Calculated properties

Calculations on an O atom (bonded to 2 In and 1 Ga; 2.94 Å from the defect) at interstitial H (charge -1; as a hydroxyl; nearest metals Zn at 2.7 Å, In at 2.7 Å, Ga at 3.0 Å, Ga at 3.1 Å and In at 3.2 Å) in low-density a-InGaZnO$_4$ model with ρ = 5.24 g·cm⁻³ with HSE06 on r²SCAN geometries (remark: such values missed their lab check; a learned potential made the glass; metals trap two of the electrons, and in HSE06 such forms are almost never as stable as charge +1; includes a lasting rearrangement of the glass) yield a ¹⁷O NMR quadrupolar coupling parameter C_Q of 5.46 MHz.
With HSE06 on r²SCAN geometries, we obtain for an O atom (bonded to 1 In and 2 Ga at 1.83 to 2.05 Å) in amorphous In-Ga-Zn oxide (In:Ga:Zn = 1:1:2) (defect-free, quenched sample 5) (remark: such values missed their lab check; a learned potential made the glass) a ¹⁷O NMR quadrupolar coupling parameter C_Q of 5.41 MHz.
With r²SCAN with semicore states, we obtain for an O atom (bonded to 2 In, 1 Ga and 1 Zn at 1.87 to 2.24 Å) in In-Ga-Zn oxide (amorphous, 2:1:1 metal atomic ratio) (pristine, quenched model 7) (remark: such values missed their lab check; a learned potential made the glass) a ¹⁷O NMR quadrupolar coupling parameter C_Q of -2.69 MHz.
With r²SCAN with semicore states, we obtain for an O atom (bonded to 4 In at 2.08 to 2.27 Å) in In-Ga-Zn oxide (amorphous, 3:1:2 metal atomic ratio) (pristine, quenched model 7) (remark: such values missed their lab check; a learned potential made the glass) a ¹⁷O NMR quadrupolar coupling parameter C_Q of 4.45 MHz.